Calculated properties

DFT-PBEsol gives VMnIrAu (space group Pmmm) (remark: doubtful) a ΔEf of -0.2 eV atom⁻¹.
rVV10 gives C10H34N4Rb2O22P4 (space group P-1) (remark: without LO-TO splitting) a highest Γ-point phonon frequency of 3547 cm-1.
HISS gives Y₃Li₄Ge₄ (space group Immm) a calculated E_gap of 0.0 eV.
MS-B86bl predicts that Sc₂MnNi₃ (space group Cmmm) (remark: doubtful: it includes the strain energy of another functional's geometry) has a ΔEf of -0.3 eV atom⁻¹.